Simulation summary

Pd₃VTe₈ (C2/m) | HISS (remark: not the ground state) | max. atomic spin moment m_s: 2.589 μ_B
Na2MnSnSe4 (I-4) | MS1 | max. atomic spin moment m_s: 4.314 μ_B
Al₆PAs₅ (P4̄m2), neutral As monovacancy (site 1 of 3), 48-atom cell | TASK | max. atomic spin moment m_s: 0.075 μ_B
Y₂CI₂ (P3̄m1), neutral C monovacancy, 45-atom cell | DFT-LDA | max. atomic spin moment m_s: 0.000 μ_B
Na3MoCl6 (P-31c) | DFT-LDA | max. atomic spin moment m_s: 2.497 μ_B
rock-salt BaO (Fm-3m), As substituting for O, 1 in 16 | r2SCAN meta-GGA (remark: doubtful) | max. atomic spin moment m_s: 0.541 μ_B
FeGa₇N (I4mm) | HSE06 hybrid DFT | max. atomic spin moment m_s: 3.182 μ_B
MoCu₂Br₆, sheet | DFT (PBEsol) | max. atomic spin moment m_s: 1.648 μ_B
(110) M-type TaGdO₄ surface (C2/c), 9.6 Å film | DFT (PBEsol) | max. atomic spin moment m_s: 6.871 μ_B
TiHfMnIn₂S₆ (C2) | HSE12s | max. atomic spin moment m_s: 4.529 μ_B
Ba2LaRuO6 (P-1), Rb substituting for Ba, 1 in 6 | r2SCAN meta-GGA (remark: not the ground state; doubtful: differences from other cells or methods may come from unequal k-meshes, smearings or other settings) | max. atomic spin moment m_s: 1.645 μ_B
(100) perovskite FeCaO₃ surface (Pnma), 5.3 Å film | r2SCAN meta-GGA | max. atomic spin moment m_s: 3.002 μ_B
Ho2O3 (P-3m1) | DFT (PBEsol) (remark: not the ground state) | max. atomic spin moment m_s: 3.839 μ_B
Ni₂CaO₅ (Cmcm), Cu substituting for Ni, 25% Cu | HISS (remark: not the ground state) | max. atomic spin moment m_s: 1.477 μ_B
Y₂O₂BrI (P4mm), Se substituting for Br, 1 in 4 | HSE06+D3(BJ) (remark: doubtful: differences from other cells or methods may come from unequal k-meshes, smearings or other settings) | max. atomic spin moment m_s: 0.725 μ_B
CuCd₂MgO₄ (Cmmm) | HSE06 hybrid DFT | max. atomic spin moment m_s: 0.717 μ_B
(001) CrNb₄N₅ surface (I4/m), 4.3 Å film | HSE12s | max. atomic spin moment m_s: 3.308 μ_B
(112̄0) CrZnLa₂O₆ surface (R3̄), 8.3 Å film | DFT (PBEsol) | max. atomic spin moment m_s: 1.978 μ_B
CuMnBiSe3 (P21/m), (100) surface, 15.1 Å film | HISS (remark: not the ground state) | max. atomic spin moment m_s: 4.593 μ_B
(112̄0) AgNiF₂ surface (R3̄m), 7.3 Å film | r2SCAN meta-GGA | max. atomic spin moment m_s: 1.742 μ_B
VO₂ (Pbca) | BEEF-vdW | max. atomic spin moment m_s: 1.069 μ_B
(001) CrLaF₆ surface (Fm3̄m), 4.2 Å film | PBEsol+U | max. atomic spin moment m_s: 2.796 μ_B
(0001) NiGeO₃ surface (R3̄), 4.5 Å film | LDA+U+SOC | max. atomic spin moment m_s: 1.735 μ_B | highest atom-resolved orbital moment m_L in absolute value: 0.163 μ_B
(010) FeSc₃C₄ surface (Immm), 10.8 Å film | r2SCAN meta-GGA | max. atomic spin moment m_s: 2.496 μ_B
AlFeMgO₄ (Imma), neutral Al antisite on the Mg site, 28-atom cell | LC-ωPBE (remark: doubtful) | max. atomic spin moment m_s: 4.108 μ_B
perovskite YTiO3 (Pnma) | DFT-LDA | max. atomic spin moment m_s: 0.928 μ_B; vs observed: ordered moment = 0.77 μB (powder, for Ti, low temperature, neutron diffraction)
Rb2RhCo2S4 (Fmmm), (110) surface, 4.9 Å film | HISS | max. atomic spin moment m_s: 2.030 μ_B
SrAgCrTe3 (P21/m), (010) surface, 8.4 Å film | PBEsol+U | max. atomic spin moment m_s: 3.764 μ_B
Ta₂NiF₁₂ (P1̄), sheet, 1 layer | LDA+U | max. atomic spin moment m_s: 1.781 μ_B
CuSrF₄ (I4/mcm) | PBEsol+SOC | max. atomic spin moment m_s: 0.692 μ_B | highest atom-resolved orbital moment m_L in absolute value: 0.136 μ_B
FeNaFr₂Cl₆ (Fm3̄m) | r2SCAN meta-GGA | max. atomic spin moment m_s: 4.073 μ_B
stannite SnFeCu₂S₄ | HSE06 hybrid DFT (remark: not the ground state) | max. atomic spin moment m_s: 3.381 μ_B